Computed values

PbSnSeS (No. 25) was studied in BEEF-vdW (remark: without LO-TO splitting), where its top zone-centre optical mode equals 192 cm^-1.
the Fe-Pt-Ni compound FePtNi₂ (No. 123) was studied in DFT-HSE06 (remark: without LO-TO splitting), where its top zone-centre optical mode equals 259 cm^-1.
Within DFT-PBEsol, BaAsO₃ (No. 225) (remark: without LO-TO splitting) is found to have a top zone-centre optical mode of 555 cm^-1.
HfTiSi (Ima2) was studied in DFT-HSE06 (remark: without LO-TO splitting), where its top zone-centre optical mode equals 400 cm^-1.
K₅AuI₄ (potassium gold iodide) (No. 139) was studied in r2SCAN+D3(BJ) (remark: without LO-TO splitting), where its top zone-centre optical mode equals 137 cm^-1.
the Hf-Ru compound Hf₂Ru (No. 164) was studied in DFT-r2SCAN (remark: without LO-TO splitting), where its top zone-centre optical mode equals 177 cm^-1.
Within DFT-r2SCAN, the Ti-V-Cr compound Ti₂V₃Cr (No. 166) (remark: without LO-TO splitting) is found to have a top zone-centre optical mode of 336 cm^-1.
Within DFT-PBEsol, Ga2Al2N3As (Cm) (remark: without LO-TO splitting) is found to have a top zone-centre optical mode of 651 cm^-1.